First-principles data

crystal, system, theory, remark, result
an adlayer of Al(CH3) on Al/Cu-terminated η2-CuAl(001) (axes b < c < a), 1.23 nm² cell, RPBE//rev-vdW-DF2, not checked against measurements; lies above a mixture of thinner and denser layers in rev-vdW-DF2, "mean formation energy per adsorbate (4.1 per nm², against Al(s), CH4(g) and H2(g)) 0.32 eV"
atomic oxygen adsorbed as a layer on Al-terminated NiAl(100), 1.0 nm² surface supercell, rev-vdW-DF2, not checked against measurements; the surface itself rearranges; lies above a mixture of thinner and denser layers in rev-vdW-DF2, "mean formation energy per adsorbate (6.0 per nm², against O2(g)) -4.43 eV"
ethylcyclopentadienyl on the Ir(100) surface, 1.19 nm² surface supercell, RPBE//rev-vdW-DF2, "not checked against measurements; a forced packing, past saturation", "mean formation energy per adsorbate (4.2 per nm², against CH4(g) and H2(g)) 8.39 eV"
BH(ads) on Rh(100), 1.16 nm² surface supercell, optB88-vdW//rev-vdW-DF2, -, "mean formation energy per adsorbate (0.9 per nm², against BH3(g) and H2(g)) -2.24 eV; mean formation energy per adsorbate (2.6 per nm², against BH3(g) and H2(g)) -2.20 eV; mean formation energy per adsorbate (5.2 per nm², against BH3(g) and H2(g)) -2.17 eV; mean formation energy per adsorbate (7.7 per nm², against BH3(g) and H2(g)) -2.12 eV; mean formation energy per adsorbate (10.3 per nm², against BH3(g) and H2(g)) -2.03 eV; mean formation energy per adsorbate (13.8 per nm², against BH3(g) and H2(g)) -1.95 eV"
adlayer of ZrCp on Al-terminated D023-ZrAl3(110), 2.45 nm² surface supercell, optB88-vdW//rev-vdW-DF2, not checked against measurements, "mean formation energy per adsorbate (3.7 per nm², against Zr(s), CH4(g) and H2(g)) 3.78 eV; mean formation energy per adsorbate (4.1 per nm², against Zr(s), CH4(g) and H2(g)) 3.98 eV"
surface-bound SiF on the mixed Si/Ti-terminated (0001) plane of Ti5Si3, 1.44 nm² surface supercell, optB88-vdW//rev-vdW-DF2, "not checked against measurements; a forced packing, past saturation; the program warned about an electronic state", "mean formation energy per adsorbate (15.3 per nm², against HF(g), SiH4(g) and H2(g)) -1.08 eV"
Cp adlayer on silicon-terminated Mo5Si3(110), 1.68 nm² surface supercell, r2SCAN+rVV10//rev-vdW-DF2, not checked against measurements, "mean formation energy per adsorbate (4.2 per nm², against CH4(g) and H2(g)) 6.21 eV; mean formation energy per adsorbate (4.8 per nm², against CH4(g) and H2(g)) 6.47 eV; mean formation energy per adsorbate (6.0 per nm², against CH4(g) and H2(g)) 6.83 eV"
an adlayer of N(CH3)2 on Al-terminated Ni2Al3(10-11), 1.21 nm² cell, rev-vdW-DF2, not checked against measurements, "mean formation energy per adsorbate (5.8 per nm², against CH4(g), NH3(g) and H2(g)) 1.19 eV"
adlayer of dmap on Ni/Si-terminated NiSi(010) (axes b < a < c), "1.16 nm² cell, dmap: 1-dimethylamino-2-propoxide", r2SCAN+rVV10//rev-vdW-DF2, not checked against measurements; a wider cell binds a lone adsorbate more strongly, "mean formation energy per adsorbate (0.9 per nm², against CH4(g), H2O(g), NH3(g) and H2(g)) 2.52 eV"
adlayer of atomic N on Al/Cu-terminated θ-CuAl2(101), 1.41 nm² surface supercell, optB88-vdW//rev-vdW-DF2, not checked against measurements; the surface itself rearranges; lies above a mixture of thinner and denser layers in rev-vdW-DF2, "mean formation energy per adsorbate (8.5 per nm², against N2(g)) -1.16 eV"
atomic N overlayer on the Al-Ru co-terminated (110) face of RuAl, 1.01 nm² surface supercell, RPBE//rev-vdW-DF2, "not checked against measurements; the surface itself rearranges; at best metastable in rev-vdW-DF2; may be far too high, as forms that rebuild the surface were set aside", "mean formation energy per adsorbate (13.8 per nm², against N2(g)) 0.43 eV"